First-principles data

GGA-PBEsol run on face-centered cubic Pt, +2.25% equibiaxial strain in (111) finished: resistivity from phonons at 300 K (in the basal plane) = 9.023 μΩ cm, resistivity from phonons at 300 K (along c) = 7.577 μΩ cm, electron-phonon coupling constant λ = 0.587, electrons' mean free path at 300 K = 5.703 nm [observed: unstrained Pt (Fm-3m): resistivity = 10.6 μΩ cm (wire), resistivity = 10.6 μΩ cm (bulk), electron–phonon coupling constant = 0.6 (empirical, from tunnelling, Tc and specific heat)]
r²SCAN run on Mg4PdAg (P4/mmm, no. 123) finished: resistivity from phonons at 300 K (in the basal plane) = 4.777 μΩ cm, resistivity from phonons at 300 K (along c) = 5.297 μΩ cm, electron-phonon coupling constant λ = 0.226, electrons' mean free path at 300 K = 22.36 nm
GGA-PBEsol run on RuRh (P4/nmm) finished: resistivity from phonons at 300 K (in the basal plane) = 7.366 μΩ cm, resistivity from phonons at 300 K (along c) = 9.617 μΩ cm, electron-phonon coupling constant λ = 0.541, electrons' mean free path at 300 K = 5.988 nm
GGA-PBEsol run on W3Mo3SnGe (R3, no. 146), in the unit cell of Nb3Mo3SnGe finished: resistivity from phonons at 300 K (in the basal plane) = 21.68 μΩ cm, resistivity from phonons at 300 K (along c) = 21.57 μΩ cm, electron-phonon coupling constant λ = 0.483, electrons' mean free path at 300 K = 5.296 nm